Computed values

compound, space group, system, functional, remark, result
HfO2, Pca21, "La on Hf's site, charge 0, spin 1/2, about C1 symmetry, nucleus: O with 3 Hf at 2.11 to 2.24 Å and 1 La at 2.43 Å, 4.66 Å from the atom with the most spin", r²SCAN on HSE06 geometries, "a lower, rearranged state exists; the electron may be partly the host's own; in a test radical the isotropic part was over 25% off the all-electron value", a_iso(¹⁷O) -5.16 MHz; ¹⁷O anisotropic hfi parameter (A∥ − a)/2 -4.55 MHz
baddeleyite (zirconia), -, "Cl(O)–F(O), charge -1, spin 1/2, on the O site with 3 Zr at a mean 2.09 Å and the O site with 3 Zr at a mean 2.09 Å, about C1 symmetry, nucleus: O with 4 Zr at 2.10 to 2.29 Å, 2.1 Å from the atom with the most spin", HSE06, this charge is never the stable one, a_iso(¹⁷O) 0.54 MHz; ¹⁷O anisotropic hfi parameter (A∥ − a)/2 -6.72 MHz; ¹⁷O CQ 0.43 MHz; asymmetry parameter η 0.40; net spin within the atom's Voronoi cell 0.073 electrons; p-projected spin magnetization within the atom's PAW sphere 0.017 electrons
α-alumina, -, "Zn(Al)–V(Al), charge -2, spin 1, about C1 symmetry, nucleus: O with 4 Al at 1.85 to 2.08 Å, 2.29 Å from the atom with the most spin", DD-PBE0 on HSE06 geometries, -, a_iso(¹⁷O) -18.0 MHz; ¹⁷O anisotropic hfi parameter (A∥ − a)/2 -10.6 MHz; ¹⁷O CQ 3.27 MHz; net spin within the atom's Voronoi cell 0.119 electrons
HfZrO4 (HZO), Pc, "N(O)–Ti(Hf), polar orthorhombic phase, Hf and Zr in alternate (001) planes, charge 0, spin 1/2, on the O site with 2 Hf and 1 Zr at a mean 2.11 Å, about C1 symmetry, nucleus: O with 1 Hf at 2.10 Å, 2 Zr at 2.10 to 2.23 Å and 1 Ti at 2.32 Å, 2.69 Å from the atom with the most spin", PBEsol on HSE06 geometries, this charge is never the stable one, a_iso(¹⁷O) -15.7 MHz; ¹⁷O anisotropic hfi parameter (A∥ − a)/2 -7.02 MHz; ¹⁷O CQ -2.10 MHz; net spin within the atom's Voronoi cell 0.045 electrons
monoclinic gallium oxide, -, "Ir(Ga), charge +2, spin 1, on the Ga site with 6 O at a mean 2.00 Å, about Cs symmetry, nucleus: O with 1 Ir at 1.91 Å and 2 Ga at 1.92 Å, 1.91 Å from the atom with the most spin", r²SCAN on HSE06 geometries, in a test radical the isotropic part was over 25% off the all-electron value, a_iso(¹⁷O) -16.0 MHz; ¹⁷O anisotropic hfi parameter (A∥ − a)/2 -12.0 MHz
B1 magnesium oxide, -, "Na(Mg)–Ti(Mg), charge -1, spin 1, about C2v symmetry, nucleus: O with 4 Mg at 2.01 to 2.10 Å, 1 Ti at 2.13 Å and 1 Na at 2.23 Å, 2.13 Å from the atom with the most spin, mean of 2 alike", HSE06, -, a_iso(¹⁷O) 1.60 MHz; ¹⁷O anisotropic hfi parameter (A∥ − a)/2 -2.08 MHz; ¹⁷O CQ 0.78 MHz; asymmetry parameter η 0.63; net spin within the atom's Voronoi cell 0.033 electrons; p-projected spin magnetization within the atom's PAW sphere 0.005 electrons
rutile (titanium dioxide), -, "Co(Ti), charge -1, spin 2, about D2h symmetry, nucleus: O with 3 Ti at 1.94 to 1.99 Å, 4.5 Å from the atom with the most spin, mean of 2 alike", HSE06, the ground state is unsure, a_iso(¹⁷O) -0.40 MHz; ¹⁷O anisotropic hfi parameter (A∥ − a)/2 -0.22 MHz; net spin within the atom's Voronoi cell 0.004 electrons; p-projected spin magnetization within the atom's PAW sphere 0.002 electrons